Compound, Case, Theory, Remark, "Carbon-hafnium distance in the transition-state geometry, for the bond that forms [angstrom]", "Aluminum-fluorine distance in the transition-state geometry, for the bond that forms [angstrom]", "Aluminum-carbon distance in the transition-state geometry, for the bond that breaks [angstrom]", "Fluorine-hafnium distance in the transition-state geometry, for the bond that breaks [angstrom]", Lower bound on the imaginary frequency of the first-order saddle point [cm⁻¹]
HfOF2 (amorphous), "ligand transfer F* + AlCl(CH3)2 → CH3* + AlFCl(CH3), which hands CH3 to a top Hf atom (originally bonded to 6 F), 1.39 nm² supercell", r²SCAN+rVV10, one site of one small amorphous model, 2.28, 1.76, 2.28, 2.12, 69